Simulation summary

Formula; Space group; Theory; Shear modulus μ [GPa]; E-modulus [GPa]; experiment
Ta35AgTe5Se5; No. 75; r2SCAN+rVV10; 25; 70; -
La2Y5Hf6N15; C2/m; r2SCAN meta-GGA; 105; 264; -
GeSiSe4; No. 4; r2SCAN+D4; 8; 20; -
TaWMn2; Fm-3m; DFT (PBEsol); 103; 275; -
Sc2AsS; No. 166; r2SCAN meta-GGA; 66; 161; -
BaSrAsF; P-1; r2SCAN meta-GGA; 19; 47; -
PbCdTeO6; No. 163; r2SCAN meta-GGA; 44; 118; -
LiRuAl2; No. 123; DFT (PBEsol); 82; 195; -
CuGaGeSiP4; No. 82; r2SCAN+rVV10; 62; 155; -
Zn2Si3O8; No. 212; r2SCAN meta-GGA; 86; 225; -
Ti4GeSi7; I212121; r2SCAN meta-GGA; 119; 281; -
Cr18Si5O33(CH3)5(BO3); P3; r2SCAN+U+rVV10; 28; 67; -
clinopyroxene CaFeGe2O6; -; r2SCAN+U; 42; 111; -
RaNi2B2; No. 63; r2SCAN meta-GGA; 35; 92; -
BaSr2(AsO4)2; No. 166; r2SCAN meta-GGA; 42; 108; -
silicon dioxide; No. 122; r2SCAN meta-GGA; 80; 213; "SiO2 (amorphous, fused quartz): Young's modulus 73 GPa; SiO2 (amorphous, silica glass): shear modulus 31.2 GPa"
RhZn6GaSb8; No. 1; r2SCAN+rVV10; 25; 67; -
HfTi2PbC2; No. 194; r2SCAN meta-GGA; 104; 254; -
Ti17N18; No. 156; r2SCAN+rVV10; 188; 465; -
SnGeF4; No. 39; r2SCAN+rVV10; 13; 33; -
RbNa2BiTe3; P213; r2SCAN+rVV10; 8; 21; -
BaPd2Cd2; I4/mmm; DFT (PBEsol); 18; 50; -
Ti2AsSe2; No. 166; r2SCAN meta-GGA; 24; 59; -
Ba6PbCo2W3O18; P-3m1; r2SCAN meta-GGA; 48; 128; -